First-principles data

r2SCAN+rVV10 predicts that Ba3ZnGe2 in P21/c has a shear modulus of 9 GPa and a Young's modulus of 24 GPa.